- Si(111)–OH at 100% coverage of the Si atop sites, band of the torsion of OH bonded to Si (2 modes per cell) at the reacting site after the step O-H* + HfCl4 → O-HfCl3* + HCl, 1.2 nm² cell: DFT-PBEsol (remark: not checked against measurements; an idealized termination; the product may have lower forms; rough, from few k-points) infrared intensity (per cell, summed over both in-plane directions) 190 km/mol
- bare Mo(110) surface, band of the in-plane vibration of H bonded to three Mo (mixed with the up-and-down vibration of H bonded to three Mo; the higher in wavenumber of 2 such; one mode per cell) at the reacting site after the step SiHMe3 → SiMe3* + H*, 1.1 nm² cell: DFT-PBEsol (remark: not checked against measurements; the product may have lower forms) infrared intensity (per cell, field normal to the surface) 0.7 km/mol
- Ru(0001), with a quarter layer of O in hcp hollows (2×2), band of the skeletal bend at C bonded to three C, Pt and Ru (mixed with the skeletal bend at CH bonded to two C and Pt; Ru-C stretch of CH2 bonded to C and Ru; the 3rd highest in wavenumber of 4 such; one mode per cell) at the reacting site after the step Pt(MeCp)Me3 → C9H15Pt* + H* (Pt(MeCp)Me3 dissociates at a C-H bond of the ring's methyl), 1.0 nm² cell: DFT-PBEsol (remark: not checked against measurements; the product may have lower forms) infrared intensity (per cell, field normal to the surface) 6.7 km/mol
- α-cristobalite SiO₂(101) surface with 4.9 single silanol groups per nm², band of the bend of CH bonded to two C and Hf (mixed with the C-C stretch of CH bonded to two C and Hf; the highest in wavenumber of 5 such; 2 modes per cell) at the reacting site after the step O-Hf(C5H5)(NMe2)(OH)* + H2O → O-Hf(C5H5)(OH)2* + HNMe2 (earlier: HfCp(NMe2)3 binds at O-H and loses NMe2 as HNMe2, then H2O replaces the grafted group's NMe2 with OH, releasing HNMe2), 1.6 nm² cell: r2SCAN+rVV10 (remark: not checked against measurements; the product may have lower forms) infrared intensity (per cell, field normal to the surface) 0.9 km/mol
- fully passivated Ge(100)-2×1 with one SH on each dimer atom along one side of the row and one H on each along the other, band of the bend of SH bonded to Ge (mixed with the rock of CH3 bonded to Si; one mode per cell) at the reacting site after the step S-H* + SiMe3(NMe2) → S-SiMe3* + HNMe2, 1.3 nm² cell: r2SCAN+rVV10 (remark: not checked against measurements; the product may have lower forms) infrared intensity (per cell, field normal to the surface) 0.1 km/mol
- hydroxylated monoclinic HfO2(-111), with 2.3 terminal OH and 2.3 bridging OH per nm², band of the O-H stretch of hydrogen-bonded OH bonded to two Hf (the higher in wavenumber of 2 such; one mode per cell) at the reacting site after the step O-H* + SiCl4 → O-SiCl3* + HCl, 1.3 nm² cell: DFT-PBEsol (remark: not checked against measurements; the product may have lower forms) infrared intensity (per cell, field normal to the surface) 46 km/mol
- (0001) surface of β-Si₃N₄ bearing 6.0 NH₂ and 6.0 NH per square nanometer, band of the scissor of NH2 bonded to Si (6 modes per cell) at the reacting site before the step N-MoF5* + N2H4 → N-MoF4(NHNH2)* + HF (earlier: MoF6 binds at N-H and loses F as HF; one surface proton had also moved), 1.5 nm² cell: DFT-PBEsol (remark: not checked against measurements; rough, from few k-points) infrared intensity (per cell, summed over both in-plane directions) 44 km/mol
- a-InGaZnO₄ terminated by OH at an areal density of 6.9 nm⁻², band of the rock of CH3 bonded to C (mixed with the C-C stretch of CH3 bonded to C; the lower in wavenumber of 2 such; one mode per cell) at the reacting site before the step O-H* + O-SiH2(NEt2)* → (O)2SiH2* + HNEt2 (earlier: SiH2(NEt2)2 binds at O-H and loses NEt2 as HNEt2), 1.2 nm² cell: rev-vdW-DF2 (remark: not checked against measurements; one small patch, and a learned potential made the glass) infrared intensity (per cell, field normal to the surface) 0.3 km/mol
- hydroxylated α-Al₂O₃(0001) slab bearing 15.3 bridging OH per square nanometer of surface, band of the antisymmetric C-H stretch of CH3 bonded to Si (4 modes per cell) at the reacting site before the step O-H* + O-SiMe2(NMe2)* → (O)2SiMe2* + HNMe2 (earlier: SiMe2(NMe2)2 binds at O-H and loses NMe2 as HNMe2), 1.4 nm² cell: DFT-PBEsol (remark: not checked against measurements; rough, from few k-points) infrared intensity (per cell, summed over both in-plane directions) 27 km/mol
- bare Ir(111) surface, band of the Zn-C stretch of CH2 bonded to C and Zn (one mode per cell) at the reacting site after the step ZnEt2 → ZnEt* + Et*, 1.0 nm² cell: r2SCAN+rVV10 (remark: not checked against measurements; noisy force constants; the product may have lower forms) infrared intensity (per cell, field normal to the surface) 3.1 km/mol
- bare Co(0001) surface, band of the symmetric Co-Cl stretch of Cl bonded to three Co (mixed with the motion of the slab's own bonds; one mode per cell) at the reacting site after the step MoOCl4 → MoOCl3* + Cl*, 0.8 nm² cell: r2SCAN+rVV10 (remark: not checked against measurements; the product may have lower forms) infrared intensity (per cell, field normal to the surface) 2.7 km/mol
- bare (101̄0) facet of GaN, band of the antisymmetric Ga-N stretch of N bonded to three Ga and Hf (the 2nd highest in wavenumber of 3 such; 2 modes per cell) at the reacting site after the step Hf(NMe2)4 → Hf(NMe2)3* + NMe2*, 1.0 nm² cell: DFT-PBEsol (remark: not checked against measurements; the product may have lower forms; rough, from few k-points) infrared intensity (per cell, summed over both in-plane directions) 1800 km/mol